Relaxed structures from a DFT study of Co on Al's site in LaAlO3 (R-3c)

They can include metastable forms and reference structures, such as a clean host or a free molecule. Learned potentials proposed many of the starting structures, and made any amorphous part.

A periodic cell (Al31CoLa32O96, charge -1, net moment 3 μB), relaxed in HSE06:
160
Lattice="0 0 -13.1112 0 -12.3987 4.3704 -10.7376 6.1994 4.3704" pbc="T T T"
La -0.007 -9.323 -9.815
O -1.249 -7.123 -9.826
La -2.674 -4.646 -9.837
O -0.184 -4.64 -9.848
O -3.923 -2.49 -9.826
O -1.234 -2.152 -9.831
O -2.885 0.004 -9.832
O -6.612 2.161 -9.83
La -8.079 4.662 -9.807
Al -8.045 1.54 -8.738
Al -2.682 1.549 -8.744
O -1.444 -8.692 -7.665
La -0.004 -6.196 -7.651
O -4.13 -4.064 -7.662
O -1.445 -3.72 -7.666
La -2.674 -1.545 -7.652
O -6.799 0.57 -7.67
O -1.433 0.606 -7.657
O -4.12 0.93 -7.652
O -2.491 -6.209 -7.628
O -5.162 -1.57 -7.629
O -7.818 3.047 -7.605
O -9.42 5.148 -7.596
Al -2.687 -4.648 -6.559
Al -5.367 -0.005 -6.559
Al 0 0 -6.556
Al -8.025 4.627 -6.533
O -3.935 -9.899 -5.452
La -2.691 -7.753 -5.467
O -5.562 -7.74 -5.478
O -0.21 -7.728 -5.478
O -9.24 -5.583 -5.484
O -3.924 -5.582 -5.452
O -6.595 -5.243 -5.464
O -1.243 -5.234 -5.455
O -8.246 -3.086 -5.472
La -5.369 -3.097 -5.463
O -2.889 -3.082 -5.5
La 0.001 -3.088 -5.465
O -6.615 -0.934 -5.458
O -1.254 -0.924 -5.462
O -9.298 -0.6 -5.457
O -3.937 -0.596 -5.454
La -8.053 1.542 -5.462
O -5.57 1.562 -5.488
O -1.253 -10.22 -5.449
O -9.264 3.698 -5.407
Al -5.366 -6.201 -4.371
Al 0 -6.2 -4.371
Al -2.686 -1.554 -4.378
Al -8.054 -1.549 -4.367
Al -10.731 3.099 -4.368
Al -5.369 3.099 -4.371
La -5.357 -9.303 -3.281
O -2.495 -9.309 -3.263
La 0 -9.311 -3.278
O -4.115 -7.152 -3.289
O -6.788 -6.825 -3.282
O -1.442 -6.809 -3.288
La -8.077 -4.668 -3.29
O -5.174 -4.664 -3.258
La -2.69 -4.654 -3.28
O -6.807 -2.505 -3.286
O -1.44 -2.533 -3.328
O -4.125 -2.177 -3.294
O -9.483 -2.129 -3.263
O -7.848 -0.002 -3.269
La -5.367 -0.011 -3.278
O -2.501 -0.021 -3.268
O -9.503 2.139 -3.267
O -4.14 2.135 -3.297
O -6.814 2.488 -3.288
O -10.553 4.633 -3.256
La -8.061 4.653 -3.276
O -10.504 -4.577 -3.202
La -0.006 -0.007 -3.219
Al -2.682 -7.749 -2.187
Al -10.734 -3.073 -2.168
Al -5.369 -3.1 -2.186
Al -0.003 -3.127 -2.204
Al -8.055 1.549 -2.185
La -10.731 -6.193 -1.154
O -0.233 -1.623 -1.17
La -2.676 -10.853 -1.096
O -0.184 -10.833 -1.116
O -3.923 -8.688 -1.084
O -6.597 -8.335 -1.075
O -1.234 -8.339 -1.105
O -8.236 -6.179 -1.104
La -5.371 -6.189 -1.094
O -2.889 -6.198 -1.103
O -1.254 -4.071 -1.108
O -6.612 -4.023 -1.078
O -3.93 -3.695 -1.086
La -8.047 -1.546 -1.092
O -5.563 -1.536 -1.114
La -2.66 -1.532 -1.082
O -9.295 0.609 -1.084
O -3.949 0.625 -1.09
O -6.622 0.952 -1.083
O -8.242 3.109 -1.109
La -5.38 3.104 -1.091
O -9.297 -3.667 -1.044
Al -0.006 -9.298 -0.003
Al -2.684 -4.651 -0.005
Al -8.051 -4.646 0.006
Al -5.371 0.002 -0.001
Co 0 0 -0.001
Al -8.055 4.65 0.001
O -1.473 -9.898 1.036
O -5.167 -7.762 1.116
La -2.684 -7.742 1.09
O -6.8 -5.604 1.082
O -1.439 -5.6 1.085
O -9.483 -5.275 1.09
O -4.123 -5.266 1.086
O -7.848 -3.117 1.128
La -5.368 -3.103 1.091
O -2.491 -3.113 1.1
O -9.494 -0.966 1.083
O -4.142 -0.957 1.092
O -6.813 -0.618 1.08
O -1.497 -0.617 1.112
O -10.528 1.528 1.106
O -5.175 1.54 1.106
La -8.046 1.553 1.095
O -6.802 3.699 1.08
O -9.484 4.02 1.078
Al -2.712 -10.826 2.161
Al -5.37 -6.195 2.187
Al 0 -6.2 2.184
Al -8.051 -1.552 2.187
Al -2.693 -1.555 2.19
Al -5.369 3.099 2.184
O -1.317 -11.348 3.224
O -2.919 -9.247 3.233
O -6.617 -7.13 3.281
O -9.304 -6.805 3.285
O -3.938 -6.77 3.298
La -8.063 -4.655 3.28
O -5.575 -4.63 3.257
O -9.292 -2.48 3.294
O -6.607 -2.136 3.291
La -10.733 -0.004 3.279
O -8.246 0.009 3.256
La -5.365 0.005 3.275
O -9.293 2.492 3.293
Al -2.692 -7.74 4.366
Al -5.369 -3.1 4.37
La -2.658 -10.862 5.435
La -10.73 3.123 5.443
O -4.125 -8.361 5.458
O -7.852 -6.204 5.46
La -5.372 -6.204 5.464
O -9.504 -4.048 5.459
O -6.814 -3.71 5.454
O -10.554 -1.56 5.476
La -8.063 -1.554 5.465
O -9.488 0.924 5.454
Al -8.044 -4.645 6.549

A periodic cell (Al31CoLa32O96, charge -1, net moment 3 μB), relaxed in HSE06:
160
Lattice="0 0 -13.1112 0 -12.3987 4.3704 -10.7376 6.1994 4.3704" pbc="T T T"
La -0.001 -0.004 -9.889
La 0 -9.303 -9.823
La -2.677 -4.652 -9.834
O -0.183 -4.654 -9.83
O -1.239 -2.171 -9.834
O -2.907 -0.019 -9.785
La -8.073 4.656 -9.814
Al -8.047 1.543 -8.739
Al -2.687 1.547 -8.738
O -1.443 -8.678 -7.654
O -1.444 -3.712 -7.655
O -6.802 0.588 -7.658
O -4.122 -8.355 -7.645
O -2.493 -6.196 -7.647
La -0.004 -6.192 -7.646
O -4.132 -4.053 -7.647
O -5.16 -1.55 -7.649
La -2.674 -1.545 -7.648
O -1.436 0.62 -7.642
O -4.123 0.955 -7.629
O -7.826 3.064 -7.625
O -9.44 5.16 -7.585
Al -2.684 -4.649 -6.557
Al -5.367 0 -6.555
Al 0 0 -6.556
Al -8.032 4.629 -6.537
O -1.257 -10.244 -5.463
O -3.936 -9.914 -5.461
O -5.558 -7.752 -5.461
La -2.692 -7.757 -5.465
O -0.213 -7.743 -5.457
O -9.19 -5.591 -5.527
O -3.909 -5.599 -5.452
O -6.566 -5.244 -5.49
O -1.236 -5.246 -5.466
O -8.24 -3.092 -5.456
La -5.364 -3.093 -5.464
O -2.887 -3.095 -5.481
La 0.001 -3.088 -5.462
O -6.614 -0.942 -5.467
O -1.253 -0.935 -5.468
O -9.298 -0.612 -5.468
O -3.935 -0.607 -5.459
La -8.052 1.542 -5.46
O -5.575 1.55 -5.462
La -2.675 1.543 -5.464
O -9.268 3.686 -5.417
Al -5.364 -6.199 -4.374
Al 0 -6.2 -4.371
Al -2.683 -1.554 -4.374
Al -8.05 -1.544 -4.368
Al -10.734 3.097 -4.366
Al -5.369 3.099 -4.371
La -5.361 -9.3 -3.278
O -2.493 -9.292 -3.287
La 0 -9.312 -3.28
O -4.124 -7.142 -3.273
O -6.801 -6.807 -3.286
O -1.446 -6.793 -3.278
La -8.074 -4.658 -3.298
O -5.176 -4.651 -3.276
La -2.691 -4.651 -3.28
O -6.805 -2.488 -3.278
O -1.44 -2.526 -3.321
O -4.122 -2.166 -3.282
O -9.48 -2.109 -3.254
O -7.846 0.016 -3.291
La -5.364 -0.01 -3.275
O -2.497 -0.009 -3.281
O -4.141 2.145 -3.281
O -9.504 2.152 -3.256
O -6.816 2.507 -3.278
O -10.556 4.648 -3.276
La -8.063 4.655 -3.278
O -10.494 -4.551 -3.222
Al -2.684 -7.75 -2.187
Al -10.733 -3.071 -2.168
Al -5.369 -3.1 -2.186
Al -0.005 -3.129 -2.204
Al -8.053 1.55 -2.185
O -0.181 -10.848 -1.096
O -3.922 -8.707 -1.094
O -1.234 -8.352 -1.115
O -6.596 -8.345 -1.091
O -8.241 -6.191 -1.091
La -5.373 -6.19 -1.096
O -2.892 -6.216 -1.081
O -1.257 -4.091 -1.118
O -6.616 -4.034 -1.09
O -3.933 -3.712 -1.094
O -0.244 -1.649 -1.15
La -8.046 -1.549 -1.091
O -5.562 -1.549 -1.096
La -2.664 -1.542 -1.073
O -9.292 0.592 -1.093
O -3.936 0.607 -1.085
O -6.613 0.941 -1.099
O -8.245 3.091 -1.085
La -5.377 3.1 -1.093
O -9.298 -3.675 -1.05
Al -0.004 -9.298 -0.006
Al -2.687 -4.656 -0.004
Al -8.054 -4.647 0.002
Al -5.374 -0.001 0.003
Co 0 0 -0.001
O -1.47 -9.886 1.045
La 0.001 -12.395 1.147
O -5.163 -7.75 1.09
La -2.685 -7.742 1.088
O -6.802 -5.593 1.087
O -1.439 -5.588 1.096
O -9.485 -5.265 1.097
O -4.124 -5.258 1.096
O -7.851 -3.105 1.109
La -5.373 -3.107 1.092
O -2.497 -3.108 1.085
La 0 -3.097 1.081
O -9.502 -0.955 1.095
O -4.172 -0.956 1.119
O -6.828 -0.602 1.081
O -10.524 1.543 1.085
La -8.046 1.557 1.093
O -5.18 1.552 1.09
O -6.801 3.714 1.09
O -9.481 4.043 1.092
O -1.548 -0.61 1.155
Al -2.705 -10.829 2.166
Al -5.37 -6.2 2.184
Al 0 -6.2 2.185
Al -8.053 -1.551 2.185
Al -2.712 -1.56 2.204
Al -5.369 3.099 2.185
O -1.298 -11.36 3.213
O -2.912 -9.264 3.254
O -6.615 -7.155 3.257
O -1.248 -7.135 3.277
O -9.302 -6.82 3.271
O -3.936 -6.788 3.287
La -8.063 -4.656 3.276
O -5.577 -4.65 3.278
O -9.293 -2.489 3.283
O -3.926 -2.515 3.283
O -6.605 -2.148 3.275
La -10.733 -0.009 3.274
O -8.245 -0.004 3.276
La -5.372 0.004 3.278
O -6.616 2.155 3.273
O -9.294 2.478 3.283
Al -8.05 -7.747 4.367
Al -2.69 -7.743 4.367
Al -5.369 -3.1 4.37
La -2.664 -10.856 5.442
O -7.83 -6.181 5.414
La -5.366 -6.204 5.462
O -9.499 -4.029 5.462
O -6.812 -3.685 5.457
O -10.554 -1.546 5.458
La -8.061 -1.548 5.463
O -9.489 0.935 5.463
Al -8.026 -4.64 6.536
